Simulation summary

Q: What does PBEsol on r²SCAN+rVV10 geometries give for a w-Al0.67Sc0.33N(0001) capacitor (Mo(110) electrodes, shorted, V = 0) (8 cation planes thick, ordered alloy with zigzag chains of the rarer cation, bcc Mo strained to fit the film, single domain, with Si in place of all the outermost cations at its top interface, polarized toward the top interface) (remark: not checked against measurements)?
A: The shift of the top interface's electron barrier from the stoichiometric interface's is 0.55 eV.

Q: What does PBEsol on r²SCAN+rVV10 geometries give for a polar orthorhombic Hf0.5Zr0.5O2(111) thin film (space group Pca2_1) with iridium (111) top and bottom electrodes shorted together (6 cation planes thick, ordered alloy, fcc Ir strained to fit the film, abrupt single-domain model, polarization counted from cubic fluorite, with 1/2 O removed and 1/2 N added for each outermost cation at its top interface, polarized toward the top interface) (remark: not checked against measurements)?
A: The shift of the top interface's electron barrier from the stoichiometric interface's is -0.48 eV.

Q: What does LDA on r²SCAN+rVV10 geometries give for a shorted metal-ferroelectric-metal structure of Pca2_1 Hf0.5Zr0.5O2(001) with O-terminated RuO2(100) as top and bottom electrodes (8 cation planes thick, ordered alloy, rutile RuO2 strained to fit the film, abrupt single-domain model, polarization counted from cubic fluorite, with 1 O added for each outermost cation at its top interface, polarized toward the top interface) (remark: not checked against measurements; carriers spilled into the film in r2SCAN+rVV10, so barriers and fields reflect a pinned band edge, not the interface; sensitive to spin in the reference capacitor; the reference film became distorted at an interface)?
A: The shift of the top interface's electron barrier from the stoichiometric interface's is 2.79 eV.

Q: What does LDA on r²SCAN+rVV10 geometries give for a short-circuited RuAl(110)/Hf0.5Zr0.5O2(001)/RuAl(110) capacitor with a ferroelectric Pca2_1 film (8 cation planes, ordered alloy, strained CsCl-type RuAl (film lattice), abrupt monodomain, P vs cubic fluorite, +1/2 O per outermost cation at the top interface, P toward the top interface) (remark: not checked against measurements)?
A: The shift of the top interface's electron barrier from the stoichiometric interface's is 0.00 eV.

Task: estimate the RPBE on r²SCAN+rVV10 geometries result for the Pt(001)/P4mm-BaTiO3(001)/Pt(001) junction in short circuit (17 cation planes thick, ending in TiO2, fcc Pt strained to fit the film, abrupt single-domain model, with Al in place of all the outermost cations at its top interface, polarized toward the top interface, reached by spontaneous reversal from the opposite polarity) (remark: not checked against measurements; carriers spilled into the film in r2SCAN+rVV10, so barriers and fields reflect a pinned band edge, not the interface; carriers spilled into the film in r2SCAN+rVV10, so barriers and fields reflect a pinned band edge, not the interface in the reference capacitor).
Answer: shift of the top interface's electron barrier from the stoichiometric interface's (with the stoichiometric capacitor polarized the opposite way) -0.45 eV

Task: estimate the PBEsol on r²SCAN+rVV10 geometries result for a shorted capacitor of wurtzite Al0.67Sc0.33N (0001) between W(110) electrodes (8 cation planes thick, ordered alloy with zigzag chains of the rarer cation, bcc W strained to fit the film, abrupt single-domain model, with 1/3 N removed for each outermost cation at its top interface, polarized toward the top interface) (remark: not checked against measurements).
Answer: shift of the top interface's electron barrier from the stoichiometric interface's -0.34 eV